Calculated properties

DFT-LDA predicts that Ni2PtMnN (P4/mmm, tetragonal) (parallel spin configuration) has a density of states within about 0.4 eV of the Fermi energy of 1.015 states/eV per atom, a spin polarization around the Fermi energy of 8.02 % and a maximum spin magnetic moment on a single atom of 2.500 Bohr magnetons.
DFT (r2SCAN) predicts that Cd5STe4 (C2/m, monoclinic) has a mass per unit volume of 6.807 g/cm³, a ⟨dNN⟩ of 2.860 angstrom, a length of lattice vector a of 14.16 angstrom, a b-axis length of 4.207 angstrom, a c lattice constant of 10.43 angstrom and a conventional unit-cell parameter β of 119.8 degrees.
SOGGA gives Ag2S3 (R-3m, rhombohedral) (at a pressure of 5 GPa) a theoretical Eg of 0.00 eV.
MACE-MPA-0 (machine-learned potential) gives Mg4S2SeTe (P3m1, trigonal) a V/N of 26.9 A^3/atom.